Simulation summary

orthorhombic Cr3Ni4Rh4 [Immm] was studied in r2SCAN meta-GGA, where its number of electrons in occupied 3d states per Cr atom equals 5.0, its mean energy of the filled chromium 3d states measured from the Fermi level equals -2.26 eV, its number of electrons in occupied 3d states per Ni atom equals 8.8, its mean energy of the filled nickel 3d states measured from the Fermi level equals -2.03 eV, its number of electrons in occupied 4d states per Rh atom equals 8.3 and its mean energy of the filled rhodium 4d states measured from the Fermi level equals -3.01 eV.
Within r2SCAN meta-GGA, tetragonal CrMnRuSi [I-4m2] is found to have a number of electrons in occupied 3d states per Cr atom of 5.1, a mean energy of the filled chromium 3d states measured from the Fermi level of -2.15 eV, a number of electrons in occupied 3d states per Mn atom of 5.6, a mean energy of the filled manganese 3d states measured from the Fermi level of -2.87 eV, a number of electrons in occupied 4d states per Ru atom of 7.5 and a mean energy of the filled ruthenium 4d states measured from the Fermi level of -2.74 eV.
Ca5Ge2Bi [I4/mcm] was studied in r2SCAN meta-GGA, where its number of electrons in occupied 4s states per Ge atom equals 1.7, its Ge 4s-band center vs. VBM (occupied states) equals -8.17 eV, its number of electrons in occupied 4p states per Ge atom equals 4.1, its Ge 4p-band center vs. VBM (occupied states) equals -1.88 eV, its number of electrons in occupied 6s states per Bi atom equals 1.8 and its Bi 6s-band center vs. VBM (occupied states) equals -11.01 eV.
Within r2SCAN+rVV10, Cs2Yb2AsP [P4mm] is found to have a number of electrons in occupied 4f states per Yb atom of 13.8.
Within r2SCAN meta-GGA, monoclinic Na3Pa2NpN6 [C2/m] is found to have a number of electrons in occupied 6d states per Pa atom of 1.9, a Pa 6d-band center vs. VBM (occupied states) of -3.25 eV, a number of electrons in occupied 5f states per Pa atom of 1.6, a Pa 5f-band center vs. VBM (occupied states) of -2.01 eV, a number of electrons in occupied 6d states per Np atom of 1.8 and a Np 6d-band center vs. VBM (occupied states) of -3.22 eV.
tetragonal UCu2Si2 [I4/mmm] was studied in r2SCAN meta-GGA, where its number of electrons in occupied 6d states per U atom equals 2.9, its mean energy of the filled uranium 6d states measured from the Fermi level equals -3.43 eV, its number of electrons in occupied 5f states per U atom equals 3.0, its mean energy of the filled uranium 5f states measured from the Fermi level equals -0.59 eV, its number of electrons in occupied 3d states per Cu atom equals 9.7 and its mean energy of the filled copper 3d states measured from the Fermi level equals -3.93 eV.
Within r2SCAN meta-GGA, cubic Ca6Ge2N [Fm-3m] is found to have a number of electrons in occupied 4s states per Ge atom of 1.7, a Ge 4s-band center vs. VBM (occupied states) of -7.37 eV, a number of electrons in occupied 4p states per Ge atom of 4.4, a Ge 4p-band center vs. VBM (occupied states) of -1.11 eV, a number of electrons in occupied 2p states per N atom of 4.9 and a N 2p-band center vs. VBM (occupied states) of -2.82 eV.
Sr2Al [C2/m] was studied in r2SCAN meta-GGA, where its number of electrons in occupied 3p states per Al atom equals 3.1 and its mean energy of the filled aluminum 3p states measured from the Fermi level equals -1.51 eV.
Within r2SCAN meta-GGA, trigonal Ba3BiHf2O9 [P-3m1] is found to have a number of electrons in occupied 5d states per Hf atom of 1.8, a Hf 5d-band center vs. VBM (occupied states) of -4.15 eV, a number of electrons in occupied 2p states per O atom of 5.1 and an O 2p-band center vs. VBM (occupied states) of -3.15 eV.
Within r2SCAN meta-GGA, tetragonal BiU2O2 [I4/mmm] is found to have a number of electrons in occupied 6s states per Bi atom of 1.6, a mean energy of the filled bismuth 6s states measured from the Fermi level of -10.79 eV, a number of electrons in occupied 6p states per Bi atom of 3.5, a mean energy of the filled bismuth 6p states measured from the Fermi level of -2.25 eV, a number of electrons in occupied 6d states per U atom of 1.7 and a mean energy of the filled uranium 6d states measured from the Fermi level of -4.64 eV.
orthorhombic CoAlF5 [Immm] was studied in r2SCAN+U, where its number of electrons in occupied 3d states per Co atom equals 7.1, its Co 3d-band center vs. VBM (occupied states) equals -2.23 eV, its number of electrons in occupied 3p states per Al atom equals 0.5, its Al 3p-band center vs. VBM (occupied states) equals -5.46 eV, its number of electrons in occupied 2p states per F atom equals 5.7 and its F 2p-band center vs. VBM (occupied states) equals -3.97 eV.
Within r2SCAN meta-GGA, tetragonal calcium nickel nitride [P4/mmm] is found to have a number of electrons in occupied 3d states per Ni atom of 8.6, a Ni 3d-band center vs. VBM (occupied states) of -2.23 eV, a number of electrons in occupied 2p states per N atom of 4.6 and a N 2p-band center vs. VBM (occupied states) of -4.06 eV.
Within r2SCAN+rVV10, monoclinic NaTl3Pu2Se6 [C2/m] is found to have a number of electrons in occupied 6s states per Tl atom of 1.9, a Tl 6s-band center vs. VBM (occupied states) of -4.17 eV, a number of electrons in occupied 6p states per Tl atom of 0.9, a number of electrons in occupied 6d states per Pu atom of 2.4, a number of electrons in occupied 5f states per Pu atom of 5.1 and a Pu 5f-band center vs. VBM (occupied states) of -1.37 eV.
Within r2SCAN+rVV10, hexagonal Cs6ScS4 [P6_3mc] is found to have a number of electrons in occupied 5p states per Cs atom of 6.0, a Cs 5p-band center vs. VBM (occupied states) of -10.72 eV, a number of electrons in occupied 3d states per Sc atom of 1.7, a number of electrons in occupied 3p states per S atom of 5.2 and a S 3p-band center vs. VBM (occupied states) of -3.42 eV.
Within r2SCAN meta-GGA, Ba3LaO4 [Pmn21] is found to have a number of electrons in occupied 2p states per O atom of 5.1 and an O 2p-band center vs. VBM (occupied states) of -3.91 eV.
monoclinic SrCa2Al2 [C2/m] was studied in r2SCAN meta-GGA, where its number of electrons in occupied 3p states per Al atom equals 3.1 and its mean energy of the filled aluminum 3p states measured from the Fermi level equals -1.59 eV.
Within r2SCAN+U, orthorhombic BiW4O12 [Fmmm] is found to have a number of electrons in occupied 6s states per Bi atom of 1.8, a mean energy of the filled bismuth 6s states measured from the Fermi level of -10.44 eV, a number of electrons in occupied 6p states per Bi atom of 1.1, a mean energy of the filled bismuth 6p states measured from the Fermi level of -6.57 eV, a number of electrons in occupied 5d states per W atom of 3.2 and a mean energy of the filled tungsten 5d states measured from the Fermi level of -5.97 eV.
Within r2SCAN meta-GGA, EuCdP2O7 [P-1] is found to have a number of electrons in occupied 4f states per Eu atom of 6.9.
Within r2SCAN+U, orthorhombic CaNi2(O2)(PO4)2 [Fddd] is found to have a number of electrons in occupied 3d states per Ni atom of 8.1, a mean energy of the filled nickel 3d states measured from the Fermi level of -3.24 eV, a number of electrons in occupied 3p states per P atom of 1.0, a mean energy of the filled phosphorus 3p states measured from the Fermi level of -5.34 eV, a number of electrons in occupied 2p states per O atom of 4.9 and a mean energy of the filled oxygen 2p states measured from the Fermi level of -3.53 eV.
rhombohedral Rb2CoTe3O12 [R-3m] was studied in r2SCAN meta-GGA, where its number of electrons in occupied 5p states per Te atom equals 1.3, its Te 5p-band center vs. VBM (occupied states) equals -6.40 eV, its number of electrons in occupied 2p states per O atom equals 5.0 and its O 2p-band center vs. VBM (occupied states) equals -3.13 eV.
orthorhombic C6H3ClN3S2Se2 [P2_12_12_1] was studied in r2SCAN+rVV10, where its number of electrons in occupied 4p states per Se atom equals 3.7, its Se 4p-band center vs. VBM (occupied states) equals -4.41 eV, its number of electrons in occupied 3p states per S atom equals 3.6, its S 3p-band center vs. VBM (occupied states) equals -4.75 eV, its number of electrons in occupied 3p states per Cl atom equals 5.0 and its Cl 3p-band center vs. VBM (occupied states) equals -5.29 eV.
Within r2SCAN meta-GGA, rhombohedral Na4PbCe3S8 [R-3m] is found to have a number of electrons in occupied 4f states per Ce atom of 1.1 and a mean energy of the filled cerium 4f states measured from the Fermi level of -0.63 eV.
hexagonal Sr3Ru(CN)3 [P6_3/m] was studied in r2SCAN meta-GGA, where its number of electrons in occupied 4d states per Ru atom equals 7.4, its Ru 4d-band center vs. VBM (occupied states) equals -2.25 eV, its number of electrons in occupied 2p states per C atom equals 2.8, its C 2p-band center vs. VBM (occupied states) equals -5.48 eV, its number of electrons in occupied 2p states per N atom equals 4.0 and its N 2p-band center vs. VBM (occupied states) equals -4.99 eV.
Within r2SCAN meta-GGA, trigonal BaCePt2As2 [P-3m1] is found to have a number of electrons in occupied 4f states per Ce atom of 1.2 and a mean energy of the filled cerium 4f states measured from the Fermi level of -0.33 eV.